DFT results

Compound & System & Theory & Smallest bond length r(Co–O) to a ligand carboxyl group [Å] & Maximum bond length d(Co–O) to the ligand's carboxyl oxygen [Å] & Shortest Co–Ow bond distance [Å] & Greatest cobalt–oxygen bond length to an aqua ligand [Å] \\
\hline
aqueous [Co(C2H3O2)3(H2O)3]⁻ ion & octahedral, quartet, ligand bound by 3 carboxyl O; ligand, in any protonation state: acetate & B3LYP-D4/C-PCM with no outer waters & 2.099 & 2.105 & 2.154 & 2.159 \\